Calculated properties

When the Y_{i} defect in yttrium oxide fluoride (YOF) (space group Pnma) is calculated with DD-RSH-CAM, the transition level above valence band (0/-1) is 7.68 eV and the transition level below conduction band (0/-1) is 0.83 eV. In experiments on Ge (Fd-3m), the defect level above the valence band is 35.83 meV (for Mg, neutral acceptor, ground state, derived from excitation line positions, infrared excitation spectrum) and the defect level above the valence band is 35.85 meV (for Mg, neutral double acceptor, optical absorption and/or photoconductivity). We ran r2SCAN with HSE06 band edges on the Mg_{Ge} defect in diamond-cubic germanium (space group Fd-3m) (remark: further charges may be stable) and found that its transition level above valence band (0/-1) is 0.14 eV, its transition level below conduction band (0/-1) is 0.62 eV, its transition level above valence band (-1/-2) is 0.32 eV and its transition level below conduction band (-1/-2) is 0.45 eV. When the O_{i} defect in wolframite-type gallium orthotantalate (space group P2/c) is calculated with HSE06, the transition level above valence band (+2/+1) is 0.93 eV, the transition level below conduction band (+2/+1) is 4.26 eV, the transition level above valence band (+1/0) is 1.22 eV, the transition level below conduction band (+1/0) is 3.97 eV, the transition level above valence band (0/-2) is 3.11 eV and the transition level below conduction band (0/-2) is 2.07 eV. When the Cd_{Mg} defect in Cd4MgS5 (space group I-4) is calculated with DD-RSH-CAM (remark: further charges may be stable), the transition level above valence band (+2/0) is 0.27 eV and the transition level below conduction band (+2/0) is 2.99 eV. We ran r2SCAN+rVV10 with HSE06 band edges on the Sn_{Zr} defect in Se8Sn2Zr3 (space group C2/m) (crystallographic site 2a located at 0, 0, 0) (remark: further charges may be stable) and found that its transition level above valence band (0/-2) is 0.61 eV and its transition level below conduction band (0/-2) is 0.29 eV. We ran r2SCAN+rVV10 with HSE06 band edges on the Li_{Cd} defect in AgCd2InSe4 (space group I-42m) and found that its transition level above valence band (0/-1) is 0.07 eV and its transition level below conduction band (0/-1) is 1.13 eV. We ran r2SCAN+rVV10 with HSE06 band edges on the Al_{Zr} defect in Cu2Te3Zr (space group C2/m) and found that its transition level above valence band (0/-1) is 0.02 eV and its transition level below conduction band (0/-1) is 0.28 eV. We ran r2SCAN with HSE06 band edges on the Ce_{Ca} defect in BaCaO2 (space group Pnma) (remark: further charges may be stable) and found that its transition level above valence band (+2/+1) is 2.43 eV, its transition level below conduction band (+2/+1) is 1.84 eV, its transition level above valence band (+1/0) is 3.87 eV and its transition level below conduction band (+1/0) is 0.39 eV.